Simulation summary

NO on an amorphous Al₂O₃ film surface with [OH] = 7.2 nm⁻² (coverage 0.90 per nm², intact) was studied in ωB97M-V//r²SCAN+rVV10 (remark: not checked against measurements; one small patch, and a learned potential made the glass; the surface is metastable, as it has a lower form), where its E_ad (negative values indicate attraction to the surface) equals -0.32 eV.

The superlattice intrinsic stacking fault (SISF) on (111) in TiAl [P4/mmm] (with a shift of 1/6[11-2], under 3% tensile strain along the plane's normal, counting the work against that constant stress) was studied in PBEsol on r²SCAN geometries (remark: the same calculation in r2SCAN missed its lab check), where its fault energy per unit area equals 175 mJ/m².

Within rev-vdW-DF2//r²SCAN+rVV10, the reaction N-Hf(NH2)2(NEtMe)* + NH3 → N-Hf(NH2)3* + HNEtMe (co-reactant's ligand exchange; following N-H* + Hf(NEtMe)4 → N-Hf(NEtMe)3* + HNEtMe and then N-Hf(NEtMe)3* + NH3 → N-Hf(NH2)(NEtMe)2* + HNEtMe and then N-Hf(NH2)(NEtMe)2* + NH3 → N-Hf(NH2)2(NEtMe)* + HNEtMe; the grafted Hf is bonded to one NH and one NH2 of the surface) on β-Si₃N₄(0001), surface coverage 6.0 NH₂ nm⁻² and 6.0 NH nm⁻² (1.50 nm² cell) (remark: r2SCAN+rVV10 missed its lab check on barriers) is found to have an E_a (relative to the adsorbed state) of 0.80 eV, an energy of the transition state above the separated reactants of 0.27 eV, an E_b,rev referenced to the adsorbed products of 0.35 eV and an overall reaction barrier, maximum energy rise from any state to a subsequent state, including product desorption of 0.80 eV.

rutile TiO2 with 2 Al for Ti and 1 O vacancy in 24 formula units (lowest arrangement found, stress-free, space group Amm2, the ideal rutile cell's axes a ≤ b, single domain at 0 K and fixed strain) was studied in r²SCAN+rVV10 with PBEsol's Born charges and ε∞ (remark: this method missed its lab check; functionals disagree on whether it's polar; the cell is polar, so this may be a frozen ferroelectric's response; undoped rutile TiO2 comes out much too soft), where its dielectric constant along c between fields of ±1 MV/cm equals 212, its induced polarization along c at 1 MV/cm equals 18.70 μC/cm² and its W_st (1 MV/cm, E ∥ c) equals 7.33 J/cm³.

(cyclopentadienyl)tris(dimethylamido)hafnium adsorbed on a full inhibitor layer of pyridine (bound by pyridine → pyridine*; 2.5 per nm²) on bare Ru(0001) surface (1.57 nm² cell) was studied in rev-vdW-DF2//r²SCAN+rVV10 (remark: not checked against measurements), where its molecular adsorption energy (negative if bound) equals -0.81 eV.

*CH₃CH → *CH₂CH + *H over Cu(111) was studied in harmonic transition-state theory on r²SCAN+rVV10//rev-vdW-DF2 (remark: the same calculation in rev-vdW-DF2 missed its lab check on barriers), where its log10 k_f(200 °C) in s⁻¹ equals 6.0, its log10 k_f(300 °C) in s⁻¹ equals 7.1, its log10 k_f(400 °C) in s⁻¹ equals 7.9 and its common logarithm of the rate constant of the back reaction in s⁻¹ per site, at 300 °C and unit coverages equals 6.4.

Within r2SCAN meta-GGA, an O atom (bonded to 1 In, 1 Ga and 1 Zn at 1.84 to 2.10 Å) in amorphous oxide with a metal composition of In:Ga:Zn = 1:2:1 (defect-free, quenched sample 3) (remark: such values missed their lab check; a learned potential made the glass) is found to have an electric quadrupole coupling constant C_Q of the O-17 nucleus of 5.47 MHz and an asymmetry parameter of the nuclear quadrupole interaction of 0.40.

An In atom (neighbours O at 2.09, 2.13, 2.20, 2.23, 2.25 and 2.38 Å; nearest metal Zn at 2.89 Å; 3.42 Å from the defect) at an O vacancy (charge +1; the missing O was bonded to 2 In and 2 Zn; nearest metals Zn at 2.0 Å, In at 2.1 Å, In at 2.4 Å, Zn at 2.8 Å and In at 3.4 Å) in amorphous In-Ga-Zn oxide (In:Ga:Zn = 2:1:3) was studied in LAK on r²SCAN geometries (remark: not checked against measurements; a learned potential made the glass; it may ionize in a larger cell; the isotropic part lacks core polarization; this form is never the stable one in HSE06), where its ¹¹⁵In isotropic hyperfine coupling constant equals 89.0 MHz, its smallest-magnitude eigenvalue of the In-115 hyperfine matrix equals 88.0 MHz, its ¹¹⁵In hyperfine coupling tensor principal component (intermediate in magnitude) equals 88.0 MHz and its principal hyperfine parameter A_ii of ¹¹⁵In (largest in magnitude) equals 92.0 MHz.

A Cl atom (bonded to Mo) of intact adsorbed MoO2Cl2 on bare W(110) (coverage 0.88 per nm²) was studied in RPBE ΔSCF on r²SCAN+rVV10 geometries (remark: its lab check passed, but had no case like this; partly dissociated, with a bond stretched by over 18%; at best metastable, as a reacted form is lower), where its Cl 2p3/2 BE (vs. E_F, one-point calibration to experiment) equals 197.88 eV.

Within r2SCAN meta-GGA, a Ga atom (bonded to 4 O; 3.95 Å from the defect) at interstitial H (charge -1; as H on metal; nearest metals Ga at 1.7 Å, Ga at 1.8 Å, Ga at 2.5 Å, In at 2.8 Å and Ga at 3.2 Å) in amorphous phase of InGaZnO₄ (270 K/ps quench) (remark: not checked against measurements; a learned potential made the glass; usually not the lowest form at this charge; includes a lasting rearrangement of the glass; without the cell's charged background, about 0.2 eV higher per unit of positive charge; with the core hole its sign may differ) is found to have an initial-state gallium 1s core-electron binding energy minus its mean value in the film without defects of 0.28 eV and an initial-state chemical shift of the Ga 1s XPS binding energy from the same atom's defect-free value of -0.03 eV.

Fᵢ diffusion in TiSi₂ [Cmcm] was studied in r2SCAN meta-GGA (remark: not checked against measurements), where its energy barrier to diffusion parallel to the (010) plane uncorrected for zero-point vibrations equals 0.43 eV and its energy barrier to diffusion parallel to the (010) plane including zero-point vibrational energy equals 0.41 eV.

interstitial Cl in amorphous In-Ga oxide (In:Ga = 1:1) (at a site where it rests at charge -1 as a chloride ion, with Cl bonded to Ga at 2.40 Å, Ga at 2.57 Å, In at 2.60 Å, Fermi level at the conduction band minimum, against ½Cl2) was studied in r2SCAN meta-GGA (remark: a learned potential made the glass; not checked against measurements; one site in one model), where its E_form, charge state -1 equals -0.60 eV.

Within PBEsol on HSE06 geometries, B on Ga's site next to interstitial N in wurtzite GaN [P63mc] (charge +2, spin 1/2, about Cs symmetry, nucleus: Ga with 4 N at 1.91 to 1.94 Å, 4.05 Å from the atom with the most spin) is found to have a ⁶⁹Ga quadrupolar coupling constant C_Q of 12.7 MHz and a ∫(ρ↑ − ρ↓) dV over the atom's Voronoi cell of 0.004 electrons.

Within ωB97X-D3(BJ), gaseous MoO2Cl(OiPr) (name: chloro(isopropoxo)dioxomolybdenum) is found to have a Hirshfeld charge on Mo of 0.93 e, a Hirshfeld charge per terminal O on the central Mo atom of -0.34 e, a Hirshfeld charge on Cl of -0.19 e and a net charge on the O-i-Pr group from Hirshfeld population analysis of -0.06 e.

Within ωB97M-V with measured sublimation enthalpies and rev-vdW-DF2's formation energy of the solid, the reaction Nb(CH3O)5(g) + Si2H6(g) → NbSi2(s) + 5 CO(g) + 21/2 H2(g) (remark: this method missed its lab check) is found to have a reaction enthalpy ΔH at T = 298 K of 5.51 eV.

Na on Si's site in Si2ON2 [Cmc21] was studied in r²SCAN with HSE06 band edges + a polaron self-interaction correction (remark: an unsure finite-size correction; such peaks were too low in GaN), where its vertical emission energy for radiative electron capture by the -2 state equals 2.10 eV.